DFT results

alpha-Fe(110) slab, 22.0 Å film
functional: LDA
electronic density of states near the Fermi level (within about 0.2 eV): 1.111 states/eV per atom
spin polarisation in the vicinity of the Fermi level: 29.62 %
maximum spin magnetic moment on a single atom: 2.434 Bohr magnetons

hcp Co [P63/mmc], (10-10) surface, 13.0 Å film
functional: GGA-PBEsol
electronic density of states near the Fermi level (within about 0.2 eV): 0.935 states/eV per atom
spin polarisation in the vicinity of the Fermi level: -67.12 %
maximum spin magnetic moment on a single atom: 1.786 Bohr magnetons